Calculated properties

crystal	space group	case	functional	result
Th$_2$CeO$_6$	Immm	uniaxial [001] strain of -0.8%	r²SCAN	maximum distance from Ce to its first-shell neighbors 2.395 angstrom
CeNi4Si	Cmmm	-0.75% biaxial strain in the (001) plane	GGA-PBE	maximum distance from Ce to its first-shell neighbors 3.234 angstrom; ε$_{zz}$ (z normal to the (001) plane) 0.626 %